Crystal	Symmetry	System	Method	Result
In5AlN3Sb3	Amm2	-	DFT (PBEsol)	mean atomic volume 20.3 Å^3/atom
Al2FeLa3O9	Cmmm	+0.8% uniaxial strain along [010]	AM05	density of states within about 0.4 eV of the Fermi energy 0.183 states/eV per atom; spin polarization around the Fermi energy -41.75 %; largest single-site spin moment (m_max) 3.398 μ_B